Calculated properties

Crystal, Symmetry, System, Functional, Adsorption energy of CH3 on an anion [eV]
calcium vanadium oxide Ca5V3O13, P63/m, "(10-11)-oriented surface, on: anion", r2SCAN+U, -1.37
lanthanum copper nickel oxide La16CuNi7O32, P-1, "(010)-oriented surface, on: anion", r2SCAN+U, -0.03
copper magnesium manganese oxide CuMg8Mn7O24, P-1, "(001)-oriented surface, on: anion", r2SCAN+U, -1.05